Calculated properties

At the r2SCAN+rVV10 level, a NaCl-type KI(100)/hexagonal K$_3$As(0001) junction shows an interfacial work of separation of 0.226 J/m2, a d$_{min}$ (film–substrate) of 3.36 Å and an interface dipole barrier of 0.451 eV.

At the r2SCAN+rVV10 level, Fm-3m K2SiF6(110) on Fm-3m CdF2(110), fit 2 shows an interfacial work of separation of 0.576 J/m2, a d$_{min}$ (film–substrate) of 2.30 Å and an interface dipole barrier of 0.536 eV.

At the r2SCAN+rVV10 level, Fm-3m MgO(100) on R-3m Cs2O(0001) shows an interfacial work of separation of 0.245 J/m2, a d$_{min}$ (film–substrate) of 3.66 Å and an interface dipole barrier of 0.222 eV.

According to r2SCAN, NdMg$_3$Pt$_2$ [P6/mmm] (remark: 4f moments left out) has a net magnetic moment μ of 0.00 μB per atom.

At the HSE06 level, Ge2SiAs4 [I-4] shows a theoretical minimum direct band gap of 0.77 eV.

At the r2SCAN+rVV10 with HSE06 band edges level, the orthorhombic Nb$_2$C(011)/ReO3-type ScF$_3$(100) interface (remark: this method failed a lab check: a barrier's change between two metals on one substrate) shows a Φ$_{Bn}$ of 1.87 eV and a Φ$_{Bp}$ of 6.92 eV.

At the r2SCAN level, the InSnTe$_2$(111) surface [P4/mmm] shows an electron work function of 4.43 eV.

At the r2SCAN+rVV10 with HSE06 band edges level, La-terminated La$_2$SiO$_5$(010) covered by Ag(001) shows a Φ$_{Bn}$ of 2.76 eV.

At the r2SCAN+rVV10 level, a hexagonal WC(10$\bar{1}$0)/tetragonal SnO$_2$(110) junction shows a d$_{min}$ (film–substrate) of 2.12 Å and an interface dipole barrier of -1.01 eV.

According to r2SCAN+rVV10, a tetragonal Y$_2$BiO$_2$(001)/tetragonal WO$_3$(001) junction (remark: this method failed a lab check: work of separation) has an interfacial work of separation of 3.30 J/m2.

According to r2SCAN+rVV10 with HSE06 band edges, an orthorhombic SrHfO$_3$(010)/rhombohedral LaCuO$_2$(01$\bar{1}$2) heterostructure has a valence band offset E$_v$(SrHfO$_3$) − E$_v$(LaCuO$_2$) of -0.483 eV and a conduction band offset E$_c$(SrHfO$_3$) − E$_c$(LaCuO$_2$) of 1.44 eV.

At the r2SCAN+rVV10 level, Im-3m W(110) on Pm-3m FeCo(110) shows an interfacial work of separation of 5.49 J/m2, a d$_{min}$ (film–substrate) of 2.54 Å and a work function of W minus that of FeCo of -0.229 eV.

At the r2SCAN+rVV10 level, ScInTeO$_6$ [P321] shows a V/N of 12.0 Å3/atom.

According to r2SCAN+rVV10 with HSE06 band edges, a cubic CuI(100)/cubic PbTiO$_3$(100) heterostructure has a valence band offset E$_v$(CuI) − E$_v$(PbTiO$_3$) of 1.40 eV and a conduction band offset E$_c$(CuI) − E$_c$(PbTiO$_3$) of 1.25 eV.

According to PBEsol, the MgHf$_2$Ti$_2$Hg$_4$B$_4$(0001) surface [P$\bar{3}$m1] has a specific surface energy of 1.04 J/m2.

According to r2SCAN+rVV10, an orthorhombic AuSn$_4$(010)/trigonal La$_2$O$_3$(0001) junction, fit 2 has a d$_{min}$ (film–substrate) of 2.22 Å and an interface dipole barrier of 1.17 eV.